compound & space group & theory & result \\
\hline
K$_{2}$Pt(H$_{2}$O$_{2}$)(CN)$_{4}$ & C2/c & DFT-r2SCAN & density of states effective mass for electrons 1.6 m_e; effective conduction band density of states (300 K) 4.9e+19 cm^-3; ΔE to next CB 2.31 eV; hole effective mass m$_{h}$* 0.53 m_e; m$_{h}$* (DOS) 4.3 m_e; 300 K effective density of valence-band states N$_{V}$ 2.3e+20 cm^-3 \\
Zr$_{6}$FeSi$_{2}$ & P$\bar{6}$2m & DFT-r2SCAN & perceptual lightness L* 78; CIELAB a* 0.00; color parameter b* 4; CIELAB chroma C* 4 \\
LaSc$_{2}$Te$_{4}$ & Cmcm & r2SCAN+rVV10 & N(E$_{F}$) 0.47 per eV per atom \\
PdAu$_{2}$Bi$_{4}$ & C2/m & r2SCAN+rVV10 & average net Bader charge per Pd atom -0.41 e; average net Bader charge per Au atom -0.63 e; average net Bader charge per Bi atom 0.42 e \\
MgCr2O6 & C2/m & r2SCAN+SOC & orbital moment μ$_{L}$ of Cr for b-axis magnetisation -0.013 μ_B; Cr orbital moment for magnetization along [0.24 0 1] -0.009 μ_B \\
Y$_{2}$MgCu$_{3}$ & P$\bar{3}$m1 & DFT-r2SCAN & perceptual lightness L* 76; CIELAB a* 1; color parameter b* 19; CIELAB chroma C* 19 \\
BaAgCuS$_{2}$ & Cmme & DFT-r2SCAN & computed minimum vertical gap between the valence and conduction bands 1.69 eV \\
CaYAu2In4 & Amm2 & DFT-r2SCAN & occupation n_4d per Y atom 2.1; occupied Y 4d band center relative to the Fermi level -2.40 eV; occupation n_5d per Au atom 9.6; occupied Au 5d band center relative to the Fermi level -5.31 eV; occupation n_5s per In atom 1.2; occupied In 5s band center relative to the Fermi level -6.11 eV \\